First-principles data

DFT (r2SCAN) predicts that a (100) slab of Rh$_2$ZnIn$_2$ (P4/mbm) (film 13.0 angstroms in thickness) has a mean distance to the nearest neighbour of 2.565 Å, a distance between the film's outermost nuclei of 11.89 Å and a shortest distance between two atoms of 2.452 Å. DFT (r2SCAN) gives a (101) slab of Zr$_4$NbGa$_3$ (I4/mcm) (film 9.4 angstroms in thickness) a mean distance to the nearest neighbour of 2.750 Å, a distance between the film's outermost nuclei of 8.175 Å and a shortest distance between two atoms of 2.564 Å. DFT (r2SCAN) predicts that the (11-20) surface of Ba6NiCu (P-31c) (7.6 Å film) has a mean distance to the nearest neighbour of 3.019 Å, a distance between the film's outermost nuclei of 6.970 Å and a shortest distance between two atoms of 2.773 Å. DFT (PBEsol) gives the (11-20) surface of InGa4Bi (P6/mmm) (11.8 Å film) a mean distance to the nearest neighbour of 2.876 Å, a distance between the film's outermost nuclei of 9.674 Å and a shortest distance between two atoms of 2.710 Å. DFT (PBEsol) gives a (100) slab of FePd$_2$Cu (~8 Å thick ({110} of the parent tetragonal lattice), outermost Cu replaced by Zn) a mean distance to the nearest neighbour of 2.576 Å, a height between the outermost atoms of 5.985 Å and a distance from a replaced site to the nearest atom of the rest of the film of 2.629 Å. DFT (r2SCAN) predicts that a (100) slab of LaPdCuSn$_2$ (P4/nmm) (film 6.7 angstroms in thickness) has a mean distance to the nearest neighbour of 2.749 Å, a distance between the film's outermost nuclei of 4.911 Å and a shortest distance between two atoms of 2.555 Å. DFT (r2SCAN) predicts that a (010) slab of BaIr$_2$Sn$_2$ (Fddd) (film 8.6 angstroms in thickness) has a mean distance to the nearest neighbour of 2.756 Å, a distance between the film's outermost nuclei of 7.182 Å and a shortest distance between two atoms of 2.556 Å. DFT (r2SCAN) predicts that a (100) slab of PdAg$_5$ (Cmmm) (film 8.1 angstroms in thickness) has a mean distance to the nearest neighbour of 2.810 Å, a distance between the film's outermost nuclei of 6.139 Å and a shortest distance between two atoms of 2.772 Å. DFT (PBEsol) predicts that a (001) slab of YAgS$_2$ (thickness ≈ 12 Å, indices referred to the ordered cell, Se substituted for the outermost S) has a mean distance to the nearest neighbour of 2.617 Å, a height between the outermost atoms of 10.88 Å and a distance from a replaced site to the nearest atom of the rest of the film of 2.651 Å. DFT (r2SCAN) gives a (10$\bar{1}$0) slab of TaMo$_7$ (R$\bar{3}$m) (film 3.9 angstroms in thickness) a mean distance to the nearest neighbour of 2.449 Å, a distance between the film's outermost nuclei of 2.511 Å and a shortest distance between two atoms of 2.284 Å. rVV10 gives a two-dimensional crystal of TaSnS$_4$ (C2/m) (2-layer) a mean distance to the nearest neighbour of 2.499 Å, a height between the outermost atoms of 8.655 Å and a mean spacing of the layers of 5.724 Å. DFT (r2SCAN) predicts that the (110) surface of Ta5W (P4/mmm) (9.2 Å film) has a mean distance to the nearest neighbour of 2.726 Å, a distance between the film's outermost nuclei of 6.761 Å and a shortest distance between two atoms of 2.684 Å. DFT (r2SCAN) gives a (001) slab of W$_2$Cr (I4/mmm) (film 13.7 angstroms in thickness) a mean distance to the nearest neighbour of 2.594 Å, a distance between the film's outermost nuclei of 11.86 Å and a shortest distance between two atoms of 2.541 Å. DFT (r2SCAN) gives a (101) slab of Cs$_2$VCl$_4$Br$_2$ (I4/mmm) (film 11.9 angstroms in thickness) a mean distance to the nearest neighbour of 2.648 Å, a distance between the film's outermost nuclei of 9.100 Å and a shortest distance between two atoms of 2.300 Å. hybrid DFT (HSE06) predicts that a (010) slab of CuGa$_2$AsSe$_2$ (Cmc2$_1$) (film 10.3 angstroms in thickness) has a mean distance to the nearest neighbour of 2.385 Å, a distance between the film's outermost nuclei of 8.656 Å and a shortest distance between two atoms of 2.337 Å. DFT (PBEsol) predicts that a (100) slab of USbSe (P4/nmm) (film 8.2 angstroms in thickness) has a mean distance to the nearest neighbour of 2.863 Å, a distance between the film's outermost nuclei of 6.603 Å and a shortest distance between two atoms of 2.759 Å.